{"compound": "HfO2 (Pbcn, SG 60) with tellurium at 3.12% of cation sites", "system": "stress-free, one quasi-random Hf31TeO64 cell", "method": "DFT (LDA)", "remark": "not checked against measurements", "theoretical band gap (counting any defect levels) [eV]": 3.47}
{"compound": "Ca-Si codoped zincblende AlN with 4.17% and 4.17% of the cations replaced, respectively", "system": "stress-free, one quasi-random Al44Ca2Si2N48 cell", "method": "HSE06 on r²SCAN+rVV10 geometries", "remark": "this method missed its lab check", "theoretical band gap (counting any defect levels) [eV]": 3.28}
{"compound": "bilayer of WSSe (S-W-Se from the bottom) on MoSSe (Se-Mo-S from the bottom) in AbA CaC stacking", "system": "sites lettered from the bottom, anions in capitals, strained to a common lattice", "method": "rev-vdW-DF2", "remark": "not checked against measurements", "theoretical band gap [eV]": 0.97}
{"compound": "In-substituted wurtzite GaN (16.7% cation-site substitution)", "system": "(0001) film at -2% biaxial strain, one quasi-random Ga40In8N48 cell", "method": "HSE06 on r²SCAN+rVV10 geometries", "remark": "this method missed its lab check", "theoretical band gap (counting any defect levels) [eV]": 2.68}
{"compound": "NaCl-type Al0.83Sc0.17N with Gd substituting 8.33% of the cations", "system": "stress-free, one quasi-random Al36Sc8Gd4N48 cell", "method": "HSE06 on r²SCAN+rVV10 geometries", "remark": "this method missed its lab check; 4f levels left out", "theoretical band gap (counting any defect levels) [eV]": 2.51}
{"compound": "Ti-alloyed polar Pca2₁ HfO2 with Ti on 12.5% of cation sites", "system": "stress-free, one quasi-random Hf28Ti4O64 cell, uniform polarization reversal with oxygen crossing the cation planes, through Pbcm", "method": "HSE06 on r²SCAN+rVV10 geometries", "theoretical band gap (at the transition state) [eV]": 4.65}
{"compound": "rutile TiO2 with 2 Al for Ti and 1 O vacancy in 8 formula units", "system": "lowest arrangement found, (101) film strained 50% of the way to the lattice of IrO2, space group P1", "method": "DD-PBE0 on r²SCAN+rVV10 geometries", "remark": "not checked against measurements", "theoretical band gap [eV]": 3.78}
{"compound": "tetragonal (P42/nmc) ZrO2 with Ca on 6.25% of the cation sites and compensating vacancies on 3.12% of the O sites", "system": "stress-free, one quasi-random Zr30Ca2O62 cell", "method": "DFT (PBEsol)", "remark": "not checked against measurements", "theoretical band gap (counting any defect levels) [eV]": 3.95}
{"compound": "Lu-doped rutile TiO2 with 2 Lu replacing Ti and 1 O vacancy per 12 formula units", "system": "lowest arrangement found, stress-free, space group Pm", "method": "DFT (PBEsol)", "remark": "not checked against measurements; the rutile cell can't hold a distortion that may lower it; 4f levels left out", "theoretical band gap [eV]": 1.96}
{"compound": "O-deficient orthorhombic Pca2_1 HfO2 with uncompensated vacancies on 1.56% of the O sites", "system": "(001) film at -2% biaxial strain, Hf32O63 cell", "method": "DFT (LDA)", "remark": "not checked against measurements", "theoretical band gap (counting any defect levels) [eV]": 1.73}
{"compound": "Pca2₁ ZrO2 with 3.12% Sc on cation sites and 1.56% Cl on anion sites", "system": "stress-free, one quasi-random Zr31ScO63Cl cell", "method": "r²SCAN+rVV10", "remark": "not checked against measurements", "theoretical band gap (counting any defect levels) [eV]": 4.34}
{"compound": "tetragonal (P42/nmc) Hf0.5Zr0.5O2 with Ca on 3.12% of the cation sites and compensating vacancies on 1.56% of the O sites", "system": "clamped to the polar phase's (111) plane at -3% biaxial strain, in its own lowest orientation, one quasi-random Zr16Hf15CaO63 cell", "method": "HSE06 on r²SCAN+rVV10 geometries", "remark": "not checked against measurements; the tetragonal cell is distorted, and is tetragonal only on average", "theoretical band gap (counting any defect levels) [eV]": 5.13}